crystal  case  method  remark  length of the shortest oxygen–hydrogen bond [Å]  largest bond length d(O–H) [Å]  r(O-Al) [Å]  H···O distance of the donated hydrogen bond [Å]
amorphous Al₂O₃ with a surface OH density of 7.2 nm⁻²  surface O atom (bonded to 2 H and Al; donating an H bond to O; 0.1 Å below the adsorbate-free surface's top heavy atom) beside reacted MeSO3H (split into CH3O3S (on Al) and H (on O)), coverage 0.90 per nm²  r2SCAN+rVV10  one small patch, and a learned potential made the glass; the surface is metastable, as it has a lower form; other products may be lower  0.96  1.02  1.90  1.56